DFT results

When RhCoTi₂Sb₂ in Pm, No. 6 is calculated with DFT (r2SCAN), the mh* along b is 0.88 m0, the hole effective mass along the a axis is 1.1 m0 and the effective mass of holes along c* is 16 m0. When C₉H₁₀CeNO₁₂ in P1̄, No. 2 is calculated with r2SCAN+rVV10, the n(N 2p) per atom summed over filled states is 3.2, the centroid of the occupied N 2p PDOS (E_VBM = 0) is -6.24 eV, the n(H 1s) per atom summed over filled states is 0.4, the centroid of the occupied H 1s PDOS (E_VBM = 0) is -9.18 eV, the n(Ce 5d) per atom summed over filled states is 1.1 and the centroid of the occupied Ce 5d PDOS (E_VBM = 0) is -6.46 eV.